Calculated properties

When a single Ni adatom on Mo(110) under 3% of biaxial compression is calculated with r2SCAN+rVV10, the shortest distance to an Mo atom at the transition state of the lowest-barrier hop is 2.33 Å, the hTS of the easiest hop (zero at the clean surface's outermost atom) is 1.86 Å, the Bader charge at the saddle point of the lowest-barrier hop is -0.32 e and the magnitude of the adatom's Hirshfeld magnetic moment (spin only) at the easiest hop's transition state is 0.00 μ_B.